Calculated properties

crystal & space group & system & method & result \\
\hline
C1 N1 Ti2 & P4/mmm & -1.6% uniaxial strain along [100] & DFT-PBE & density of states within about 0.2 eV of the Fermi energy 0.317 states/eV per atom; ⟨v$_{F}$⟩ 6.009 10⁵ m/s; E$_{strain}$ 3.799 meV/atom; tension-positive uniaxial stress -7.796 GPa \\
lead silicide PbSi$_{7}$ & Amm2 & - & GFN1-xTB (tight binding) & frequency of the lowest Γ-point optical mode (negative values denote imaginary frequencies) 19.54 1/cm \\
aluminum indium phosphide Al$_{3}$InP$_{4}$ & P$\bar{4}$3m & -0.5% biaxial strain in the (001) plane & GFN1-xTB (tight binding) & E$_{strain}$ 0.320 meV/atom; average in-plane stress (tensile positive) -0.458 GPa \\
Mg2 S1 Se1 & P$\bar{4}$m2 & +1.6% uniaxial strain along [001] & PBE0 & calculated E$_{g}$ 4.48 eV \\